1. InGaZnO₄ (amorphous, low density, 4.75 g/cm³), H atom (neighbours Ga at 1.53 Å (which has 3 O); nearest O at 2.73 and 2.89 Å; H at 2.00 Å) at an O vacancy holding two H (charge 0; as two H on metals; the missing O was bonded to 1 In, 1 Ga and 1 Zn; nearest metals Ga at 2.0 Å, Zn at 2.2 Å, In at 2.2 Å, Ga at 3.0 Å and Zn at 3.7 Å): LAK on r2SCAN geometries (remark: such values missed their lab check, which had only other elements; a learned potential made the glass) C_Q(²H) 0.086 MHz, quadrupolar asymmetry parameter η_Q 0.02